the Rb-Cu-Au compound RbCuAu2 in #191 was studied in r²SCAN+rVV10, where its net spin moment equals 0.00 Bohr magnetons per atom. lithium magnesium palladium silicide (Li3MgPd2Si2) in #160 was studied in r²SCAN, where its net spin moment equals 0.00 Bohr magnetons per atom.